Within DFT (PBEsol), Co$_{4}$CuTa in F$\bar{4}$3m, no. 216 is found to have a lowest optical-branch frequency at the BZ center (negative for an imaginary mode) of 113.6 1/cm.
MgO$_{7}$Pb$_{2}$Si$_{2}$ in P$\bar{4}$2$_{1}$m, no. 113 was studied in DFT (r2SCAN), where its lowest optical-branch frequency at the BZ center (negative for an imaginary mode) equals 36.21 1/cm.
La$_{3}$Ru$_{2}$Si$_{3}$ in C2/m, no. 12 was studied in DFT (PBEsol), where its lowest optical-branch frequency at the BZ center (negative for an imaginary mode) equals -52.23 1/cm.
CoMo$_{2}$Rh in P4/mmm, no. 123 was studied in MACE-MPA-0 (machine-learned potential), where its lowest optical-branch frequency at the BZ center (negative for an imaginary mode) equals 116.3 1/cm.
Fe$_{5}$Hg in Cmmm, no. 65 was studied in MACE-MPA-0 (machine-learned potential), where its lowest optical-branch frequency at the BZ center (negative for an imaginary mode) equals 67.00 1/cm.
SnTi$_{8}$ in I4/mmm, no. 139 was studied in PET-MAD-S 1.6 (machine-learned potential), where its lowest optical-branch frequency at the BZ center (negative for an imaginary mode) equals 120.1 1/cm.
Ca2CrP3 in P-1 was studied in DFT (r2SCAN), where its lowest optical-branch frequency at the BZ center (negative for an imaginary mode) equals 102.1 1/cm.
AgInTe2 in P3m1 was studied in PET-OMAD-S (machine-learned potential), where its lowest optical-branch frequency at the BZ center (negative for an imaginary mode) equals 25.12 1/cm.
Within SevenNet-l3i5 (machine-learned potential), Ag$_{3}$Ni$_{2}$Sc$_{3}$ in P$\bar{6}$2m, no. 189 is found to have a lowest optical-branch frequency at the BZ center (negative for an imaginary mode) of 62.07 1/cm.
Within DFT (r2SCAN), CTi$_{2}$Zr in P6$_{3}$/mmc, no. 194 is found to have a lowest optical-branch frequency at the BZ center (negative for an imaginary mode) of 27.15 1/cm.
Within DFT (PBEsol), L12 Cu$_{3}$Pt is found to have a lowest optical-branch frequency at the BZ center (negative for an imaginary mode) of 143.8 1/cm.
AsFBr2 in Cm was studied in rev-vdW-DF2, where its lowest optical-branch frequency at the BZ center (negative for an imaginary mode) equals 35.31 1/cm.
PdSi$_{2}$Ti in Pmmm, no. 47 was studied in PET-OMat-S (machine-learned potential), where its lowest optical-branch frequency at the BZ center (negative for an imaginary mode) equals 81.43 1/cm.
Within PET-MAD-S 1.6 (machine-learned potential), Pb$_{2}$S$_{6}$Sn$_{3}$Zn in C2/m, no. 12 is found to have a lowest optical-branch frequency at the BZ center (negative for an imaginary mode) of -115.8 1/cm.
CaP$_{4}$ in P2$_{1}$/c, no. 14 was studied in PET-OMAD-S+D3(BJ) (machine-learned potential), where its lowest optical-branch frequency at the BZ center (negative for an imaginary mode) equals 69.45 1/cm.
C$_{3}$CrHfTa$_{2}$ in R3m, no. 160 was studied in PET-OMat-S (machine-learned potential), where its lowest optical-branch frequency at the BZ center (negative for an imaginary mode) equals 90.65 1/cm.